DFT results

## C2H6Hg2O6S2 (space group C2/c), at 6 GPa
HSEsol+SOC results
calculated electronic band gap: 4.1 eV

## Nb<sub>2</sub>Cr<sub>3</sub>Ru (space group R-3m, No. 166)
MACE-MPA-0 (machine-learned potential) results
stiffness matrix element C44: 69.21 GPa
Poisson's ratio from the Hill-averaged bulk and shear moduli: 0.351
speed of sound (longitudinal, polycrystalline): 5.838 km s⁻¹
v<sub>t</sub> (polycrystal): 2.795 km s⁻¹
θ<sub>D</sub>^el: 384.8 K

## Cu<sub>2</sub>InO<sub>4</sub> (space group I4<sub>1</sub>/a, No. 88)
TASK results
magnetic moment per atom: 0.1 μB per atom

## PbSrPBr (space group R3m)
N12 results
electron effective mass m*: 0.28 mₑ

## MgZnMo<sub>2</sub>N<sub>4</sub> (space group P-3m1, No. 164), -1.2% uniaxial strain along [0001]
DFT-PBEsol results
atomic volume: 10 Å³/atom

## Sc5SnS4 (space group I4/m)
PET-OMat-S (machine-learned potential) results
stiffness matrix element C44: 30.89 GPa
Poisson's ratio from the Hill-averaged bulk and shear moduli: 0.277
speed of sound (longitudinal, polycrystalline): 6.084 km s⁻¹
v<sub>t</sub> (polycrystal): 3.377 km s⁻¹
θ<sub>D</sub>^el: 416.6 K

## InTlH<sub>6</sub> (space group Fm-3m, No. 225)
DFT-PBEsol results
E<sub>form</sub>: 0.4 eV atom⁻¹

## Fe<sub>3</sub>CoPdCu (space group P3m1, No. 156)
DFT-PBEsol results
density ρ: 9.290 g/cm³
average nearest-neighbor distance ⟨d<sub>NN</sub>⟩: 2.393 Å
a: 4.033 Å
c lattice constant: 5.032 Å
mean distance between the copper site and the 11 closest atoms: 2.562 Å

## CrPtF<sub>6</sub> (space group P-1, No. 2), spins alternating (100) planes
DFT-HSE06 results
magnetic moment per atom: 0.1 μB per atom

## TaCo (space group Pm-3m)
RPA@PBEsol results
remark: not the ground state; doubtful: it includes the strain energy of another functional's geometry
E<sub>form</sub>: -0.1 eV atom⁻¹

## BaMoS<sub>3</sub> (space group Pm-3m, No. 221)
PET-MAD-S 1.6 (machine-learned potential) results
speed of sound (longitudinal, polycrystalline): 5.461 km s⁻¹
v<sub>t</sub> (polycrystal): 2.896 km s⁻¹
θ<sub>D</sub>^el: 345.4 K

## GaAl<sub>6</sub>NAs<sub>6</sub> (space group Cm, No. 8), +1.2% uniaxial strain along [100]
MACE-MPA-0 (machine-learned potential) results
strain-induced change in total energy: 0.514 meV atom⁻¹
axial stress under uniaxial loading (tensile positive): 0.655 GPa

## ZrNbAg<sub>12</sub>Sb<sub>2</sub> (space group I4/mmm, No. 139), on the lattice of ZrNbPd12Sb2
vdW-DF-cx results
N(E) within ~0.4 eV of E<sub>F</sub>: 0.621 states/eV per atom

## Sr4MgS5 (space group I4/mmm)
DFT-r2SCAN results
K<sub>0</sub>: 54 GPa

## Pb3Be3S2Se4 (space group Cm), -1.5% uniaxial strain along [010]
PBEsol+D3(BJ) results
strain-induced change in total energy: 1.160 meV atom⁻¹
axial stress under uniaxial loading (tensile positive): -1.067 GPa

## Zn<sub>3</sub>Al<sub>2</sub>S<sub>5</sub>Se (space group R3, No. 146)
DFT-HSE06 results
calculated minimum direct energy gap: 3.464 eV
median of the energy distribution of optical transitions: 7.666 eV

## Zr3Pd4As4 (space group I-42m)
HLE16 results
electron effective mass m*: 0.53 mₑ

## Sn<sub>4</sub>Zr<sub>4</sub>CN (space group C2/m, No. 12)
DFT-PBEsol results
mean distance between the tin site and the 3 closest atoms: 2.372 Å

## Co<sub>4</sub>PtNi<sub>4</sub> (space group I4/mmm, No. 139), -1.2% uniaxial strain along [100]
DFT-r2SCAN results
atomic volume: 11 Å³/atom

## Zr<sub>3</sub>Fe<sub>2</sub>Cu (space group Cmmm, No. 65), +1% biaxial strain in the (001) plane
PET-OMat-S (machine-learned potential) results
atomic volume: 17 Å³/atom

## α-Hf
optB88-vdW results
N(E) within ~0.2 eV of E<sub>F</sub>: 0.817 states/eV per atom

## AuAg<sub>2</sub>Bi<sub>4</sub> (space group C2/m, No. 12)
PET-OMAD-S (machine-learned potential) results
atomic volume: 25 Å³/atom

## CaPtInSn (space group Cmc2<sub>1</sub>, No. 36), at 2 GPa
r2SCAN+SOC results
N(E) within ~0.2 eV of E<sub>F</sub>: 0.326 states/eV per atom

## AgNi<sub>2</sub>IO<sub>6</sub> (space group R3, No. 146), -1% biaxial strain in the (0001) plane
HISS results
remark: not the ground state
calculated electronic band gap: 3.3 eV